WBr₅ + Si₂H₆ → W(SiH₃)Br₄ + SiH₃Br (silylation, gas phase) was studied in r2SCAN-D4//ωB97X-D3(BJ) (remark: not checked against measurements; strong spin-orbit coupling is left out), where its enthalpic barrier at 298 K from infinitely separated reactants along the doublet reaction path equals 118.2 kJ mol⁻¹.
Within ωB97M(2)//PBE0-D3(BJ), the gas-phase reaction B(NiPr2)3 → B(NHiPr)(NiPr2)2 + propene (remark: not checked against measurements) is found to have an enthalpy of activation, ΔH‡, at T = 298 K for one step of 289.7 kJ mol⁻¹.
Within PBE0-D3(BJ), the gas-phase reaction Sn(OEt)4 + NH3 → Sn(NH2)(OEt)3 + EtOH (remark: not checked against measurements; the saddle lies below the separated products; the barrier from the reactants' complex may be much higher) is found to have a single-step enthalpy of the transition state relative to separated reactants at 298 K of -0.6 kJ mol⁻¹ and a ΔS^‡ of the elementary step at 298 K and 1 bar, vs. separated reactants of -163 J/(mol K).
the gas-phase reaction NiBr2 + NH3 → NiBr(NH2) + HBr was studied in PBE0-D3(BJ) (remark: not checked against measurements; the saddle lies below the separated products; the barrier from the reactants' complex may be much higher), where its single-step enthalpy of the transition state relative to separated reactants at 298 K equals 75.4 kJ mol⁻¹ and its ΔS^‡ of the elementary step at 298 K and 1 bar, vs. separated reactants equals -117 J/(mol K).
the bimolecular gas-phase exchange GeCl₄ + SiH₂I₂ → GeCl₃I + SiH₂ClI was studied in PW6B95-D3(BJ)//ωB97X-D3(BJ) (remark: not checked against measurements), where its 298 K activation enthalpy for the singlet channel measured from the separated-reactant asymptote equals 131.5 kJ mol⁻¹.
the gas-phase ligand exchange MoO2(acac)2 + AlH3 → MoH(O)2(acac) + AlH2(acac) (acac: acetylacetonate) was studied in r2SCAN-D4//ωB97X-D3(BJ) (remark: not checked against measurements), where its 298 K activation enthalpy for the singlet channel measured from the separated-reactant asymptote equals -77.1 kJ mol⁻¹.
the gas-phase reaction Li(Me-amd) + H2O → Li(OH) + HMe-amd (Me-amd: N,N'-dimethylacetamidinato) was studied in ωB97M-V//PBE0-D3(BJ) (remark: not checked against measurements; the saddle lies below the separated products; the reactants first form a complex; the barrier from the reactants' complex may be much higher), where its single-step enthalpy of the transition state relative to separated reactants at 298 K equals -65.5 kJ mol⁻¹, its activation Gibbs energy ΔG‡ at 298 K and 1 bar for a single step, with separated reactants as the zero of energy equals -21 kJ mol⁻¹, its activation Gibbs energy ΔG‡ at 500 K and 1 bar for a single step, with separated reactants as the zero of energy equals 10 kJ mol⁻¹ and its activation Gibbs energy ΔG‡ at 700 K and 1 bar for a single step, with separated reactants as the zero of energy equals 41 kJ mol⁻¹.
the gas-phase reaction HfCp2Me2 + H2O → HfCpMe2(OH) + CpH was studied in ωB97M-V//PBE0-D3(BJ) (remark: not checked against measurements; the barrier from the reactants' complex may be much higher), where its single-step enthalpy of the transition state relative to separated reactants at 298 K equals 91.0 kJ mol⁻¹, its activation Gibbs energy ΔG‡ at 298 K and 1 bar for a single step, with separated reactants as the zero of energy equals 133 kJ mol⁻¹, its activation Gibbs energy ΔG‡ at 500 K and 1 bar for a single step, with separated reactants as the zero of energy equals 163 kJ mol⁻¹ and its activation Gibbs energy ΔG‡ at 700 K and 1 bar for a single step, with separated reactants as the zero of energy equals 192 kJ mol⁻¹.
Within r2SCAN-D4//ωB97X-D3(BJ), the gas-phase reaction MoOF4 + SiCl(OSiH3)3 → Mo(OSi(OSiH3)3)ClF4 (second reactant: a molecular model of a chloride; surface modeled: silica) (remark: not checked against measurements) is found to have a 298 K activation enthalpy for the singlet channel measured from the separated-reactant asymptote of 95.8 kJ mol⁻¹.
the gas-phase abstraction reaction of H atoms with WF₆ to give WF₅ and HF was studied in PBE0-D3(BJ)//ωB97X-D3(BJ) (remark: the same calculation in ωB97M-V missed its lab check on activation energies; strong spin-orbit coupling is left out), where its enthalpic barrier at 298 K from infinitely separated reactants along the doublet reaction path equals 52.0 kJ mol⁻¹.
Within ωB97M(2)//PBE0-D3(BJ), the gas-phase reaction In(OMe)3 + H2S → In(OMe)2(SH) + MeOH (remark: not checked against measurements; the reactants first form a complex; the barrier from the reactants' complex may be much higher) is found to have a single-step enthalpy of the transition state relative to separated reactants at 298 K of -44.7 kJ mol⁻¹.
Within PBE0-D3(BJ)//ωB97X-D3(BJ), the abstraction ZrCl₄(g) + CH₃(g) → ZrCl₃(g) + CH₃Cl(g) (remark: the same calculation in ωB97M-V missed its lab check on activation energies; the saddle lies below the separated products) is found to have an enthalpic barrier at 298 K from infinitely separated reactants along the doublet reaction path of 77.6 kJ mol⁻¹.